We ran r2SCAN+rVV10 on a neutral missing Fe atom (next to 4 Fe, 6 Ni and 2 Pd) in Fe$_{6}$PdNi$_{5}$ in Cmmm, #65 (36-atom simulation cell, with respect to the elemental phases) (remark: doubtful: it includes the strain energy of another functional's geometry) and found that its E$_{form}$ is 1.88 eV.
We ran r2SCAN+SOC on a neutral missing Ga atom in Ir$_{2}$ZnGa in Fm$\bar{3}$m, #225 (32-atom simulation cell) (remark: doubtful) and found that its DOS near E$_{F}$ (about ±0.4 eV) is 0.450 states/eV per atom.
When a neutral Ge antisite on the Si site (site 2 of 2) in SnGe$_{3}$Si in Cm, #8 (30-atom simulation cell, with respect to the elemental phases) is calculated with r2SCAN+SOC (remark: doubtful: it includes the strain energy of another functional's geometry), the E$_{form}$ is -0.12 eV.
When TaMo$_{2}$S$_{6}$ in Cm, #8 is calculated with r2SCAN+D3(BJ), the ΔE$_{f}$ is -1.12 eV per atom.
We ran rVV10 on MoBr$_{3}$ in Pmmn, #59 and found that its largest local spin magnetic moment μ$_{spin}$ is 1.768 μB.
When Sb incorporated on the S sublattice (3-fold site) in Cs$_{2}$PbZn$_{2}$S$_{4}$ in C2/m, #12 (on 1 of 12 sublattice sites) is calculated with DFT (r2SCAN), the net spin magnetisation per cell is 1 μB and the largest local spin magnetic moment μ$_{spin}$ is 0.164 μB.
When the (001) surface of LiCaSb in Pnma (16.4 Å film) is calculated with HSE12, the calculated direct gap E$_{g}$,dir is 1.354 eV.
When the (0 1 0) face of Ga$_{3}$Al$_{2}$P$_{4}$Sb in Cm, #8 (7.9 Å thick) is calculated with DFT-PBEsol (remark: doubtful: the cell isn't fully relaxed), the calculated direct gap E$_{g}$,dir is 1.201 eV.
When Ba$_{2}$ZnAsSb in P2$_{1}$/m, #11 is calculated with DFT-PBEsol (remark: doubtful: the gap is so narrow that the bands may be inverted), the electron band mass is 0.25 m₀.
When Pb substituting for In (site 1 of 2) in Sr9In3O2 in P-3 (1 in 9) is calculated with PET-MAD-S 1.6 (machine-learned potential), the ΔE$_{sub}$ is -0.80 eV.
We ran hybrid DFT (HSE06) on the (100) surface of Cu5Ge in Cmmm (3.6 Å film) (remark: doubtful: it includes the strain energy of another functional's geometry) and found that its γ$_{surf}$ is 1.26 J m-2.
When Ta incorporated on the vanadium sublattice (site 3 of 4) in AgVO$_{3}$ in P1, #1 (on 1 of 8 sublattice sites) is calculated with DFT-PBEsol (remark: doubtful: it relaxed to a cell whose proportions differ from the given one's by over 8%), the calculated largest energy gap near the Fermi level is 1.317 eV and the calculated energy gap between occupied and unoccupied states is 1.317 eV.
We ran GFN1-xTB (tight binding) on GeC$_{7}$ in Cm, #8 and found that its reciprocal of the direction-averaged inverse hole effective mass is 0.869 m₀ and its mixing energy relative to Ge and C in the P63/mmc structure is 926.7 meV atom⁻¹.
When Cs2WOBr5 in I4mm is calculated with DFT-PBEsol (remark: doubtful: the average over energy may be far from the value at the Fermi level itself, and can even change the other way), the DOS near E$_{F}$ (about ±0.4 eV) is 0.275 states/eV per atom.
We ran r2SCAN+SOC on YIn$_{15}$P$_{16}$ in Im$\bar{3}$m, #229 and found that its DOS near E$_{F}$ (about ±0.4 eV) is 0.441 states/eV per atom.
When a free-standing 2D crystal of TeP$_{2}$O$_{6}$F$_{2}$ in P$\bar{3}$, #147 (1-layer) is calculated with N12-SX, the calculated direct gap E$_{g}$,dir is 5.577 eV.
When a neutral missing As atom (8-fold site) in NaBe$_{4}$As$_{3}$ in R$\bar{3}$m, #166 (32-atom simulation cell) is calculated with hybrid DFT (HSE06), the calculated largest energy gap near the Fermi level is 0.609 eV and the calculated energy gap between occupied and unoccupied states is 0.000 eV.
We ran hybrid DFT (HSE06) on the (1 1 0) face of Pd$_{2}$Ag$_{2}$Al in I4/mmm, #139 (8.2 Å thick) (remark: doubtful: it includes the strain energy of another functional's geometry) and found that its γ$_{surf}$ is 1.18 J m-2.
We ran rVV10+SOC on a sheet of Li2UBr6 in P-31c (2 layers) (remark: not the ground state) and found that its E$_{vac}$ − E$_{CBM}$ is 5.35 eV.
When Lu incorporated on the Zr sublattice in MgZrNb$_{2}$O$_{8}$ in P2, #3 (on 1 of 4 sublattice sites) is calculated with hybrid DFT (HSE06), the ΔE$_{sub}$ is 3.04 eV.
When the (001) surface of BaSnO3 in C2/c (11.0 Å film) is calculated with BLYP (remark: doubtful: it includes the strain energy of another functional's geometry), the γ$_{surf}$ is 0.42 J m-2.
When a slab model of the (010) surface of Ca$_{3}$PdCu (approximately 8 Å thick, indexed in the ordered unit cell, with La on the outermost Ca sites) is calculated with HSE03, the calculated bandgap is 0.00 eV.
When Ge incorporated on the Si sublattice (3-fold site) in Ca$_{2}$RuSi$_{2}$ in C2/m, #12 (on 1 of 12 sublattice sites) is calculated with hybrid DFT (HSE06), the DOS near E$_{F}$ (about ±0.4 eV) is 0.391 states/eV per atom.
We ran HSE12s on the (11$\bar{2}$0) face of Sr$_{2}$CoCuP$_{2}$ in P$\bar{6}$m2, #187 (3.9 Å thick) and found that its E$_{vac}$ − E$_{CBM}$ is 2.22 eV.
When vanadium incorporated on the Fe sublattice (8-fold site) in eta-Fe$_{5}$Si$_{3}$ (on 1 of 20 sublattice sites) is calculated with DFT (r2SCAN), the a-axis length is 6.733 angstrom, the c is 4.691 angstrom, the average distance from the dopant site to its 8 nearest neighbors is 2.414 angstrom and the lattice volume change on a per-atom basis is 1.485 %.
We ran DFT (LDA) on the (0 0 1) face of Pd$_{3}$Ag$_{8}$ in C2/m, #12 (9.8 Å thick) and found that its workfunction is 4.84 eV.
We ran hybrid DFT (HSE06) on a neutral Cr antisite on the Sn site in ZnCr$_{2}$SnO$_{6}$ in R3, #146 (40-atom simulation cell) and found that its average outward displacement of the defect's nearest neighbors is -0.120 angstrom and its greatest distance moved by any host atom is 0.179 angstrom.
When a slab model of the (010) surface of In$_{5}$P$_{4}$Sb (~11 Å thick ({110} of the parent cubic lattice), outermost P replaced by N) is calculated with TASK (remark: doubtful), the workfunction is 4.05 eV.
We ran SCAN+rVV10 on a neutral Hf-on-Ru antisite (next to 6 Hf, 6 Ru and 2 Ta) in Hf5TaRu6 in Immm (24-atom cell) and found that its DOS near E$_{F}$ (about ±0.4 eV) is 0.422 states/eV per atom.
We ran DFT (LDA) on a neutral Mo antisite on the Hf site in HfMoFe$_{4}$ in F$\bar{4}$3m, #216 (24-atom simulation cell) and found that its DOS near E$_{F}$ (about ±0.4 eV) is 1.472 states/eV per atom, its spin polarization near E$_{F}$ is -0.10 %, its net spin magnetisation per cell is 12.03 μB and its largest local spin magnetic moment μ$_{spin}$ is 1.240 μB.
When CaMgMo$_{2}$O$_{8}$ in P422, #89 is calculated with hybrid DFT (HSE06) (remark: doubtful), the reciprocal of the direction-averaged inverse hole effective mass is 1.729 m₀.
When Mg$_{4}$SnSeS$_{2}$Te$_{2}$ in Pm, #6 is calculated with DFT (r2SCAN), the onset of the high-absorption region (α ≥ 10/μm) is 2.232 eV, the optical reflectance for 589 nm light is 33.72 %, the n(589 nm) is 3.757, the extinction coefficient k at 589 nm is 0.206, the n(193 nm) is 2.046 and the extinction coefficient k at 193 nm is 2.166.